DFT results

- KPdAsS4 (I4/mcm): r2SCAN+rVV10 volume 26.8 Å³/atom
- RbAuPaTe3 (Cmcm): r2SCAN+rVV10 volume 33.8 Å³/atom
- AcPbPt2 (Pmma, orthorhombic): DFT (r2SCAN) volume 24.6 Å³/atom
- EuGePd2 (Pnma, orthorhombic): DFT (r2SCAN) volume 19.3 Å³/atom
- Cu2LiSe4V (P-42m, tetragonal): DFT (r2SCAN) volume 23.8 Å³/atom
- K2MgPa2Se6 (C2/m, monoclinic): r2SCAN+rVV10 volume 31.0 Å³/atom
- Pr2Rb2Se6U (C2/m, monoclinic): r2SCAN+rVV10 volume 34.8 Å³/atom
- Ti3IrSe6 (R-3): DFT (r2SCAN) volume 19.7 Å³/atom
- SiTi2 (P6_3/mmc, hexagonal): DFT (r2SCAN) volume 15.0 Å³/atom
- Cl3PrSm (C2/m, monoclinic): r2SCAN+rVV10 volume 28.2 Å³/atom
- Sc3RuIr2Ge3 (Amm2): DFT (r2SCAN) volume 16.3 Å³/atom
- Al2MgRh (Cmcm, orthorhombic): DFT (r2SCAN) volume 16.7 Å³/atom
- O5PPt (C2/c, monoclinic): DFT (r2SCAN) volume 11.4 Å³/atom
- CuNiPd2 (P4/mmm, tetragonal): DFT (r2SCAN) volume 13.1 Å³/atom
- FeMn2Ni9 (P4/mmm, tetragonal): DFT (r2SCAN) volume 11.1 Å³/atom
- O7P2PbPd (Pnma, orthorhombic): DFT (r2SCAN) volume 13.6 Å³/atom